DFT results

Task: estimate the r²SCAN result for an extra Fe atom in fluorosilicate glass (SiOF) with 7% F (charge +3, mean over cells' lowest sites) (remark: the glass is a bond-switching model).
Answer: Bader effective charge of Fe, positive for electron loss 1.88 e and total magnetization 5 μB

Task: estimate the r²SCAN result for Fe on N's site in Ta2N (P-31m) (the lowest of the inequivalent sites).
Answer: QTAIM atomic charge q(Fe) -1.61 e, local magnetic moment on Fe 0.59 μB, V_rel 12.1 Å3 and d_min(Fe-Ta) 2.32 angstrom

Task: estimate the r²SCAN result for vacancy-mediated Fe diffusion in TaC (Fm3̄m) (substitutional on the Ta site, paired with V_Ta).
Answer: iron Bader net charge in the minimum-energy state 1.15 e, Fe magnetic moment in the lowest-energy configuration 3.23 μB, defect relaxation volume in the ground state -4.0 Å3 and shortest Fe-C distance in the lowest-energy state 2.20 angstrom